Calculated properties

Task: estimate the r2SCAN+rVV10 result for the reaction O-AlMeCl* + H2O → O-AlCl(OH)* + CH4 (co-reactant's ligand exchange; following O-H* + AlMe2Cl → O-AlMeCl* + CH4; the grafted Al is bonded to two O and one OH of the surface) on hydroxylated monoclinic HfO2(001) surface bearing 7.6 bridging OH per nm² (in-plane supercell area of 1.06 nm²).
Answer: final-state Al–O bond length (new bond) 1.72 Å and final-state H–O bond length (new bond) 0.96 Å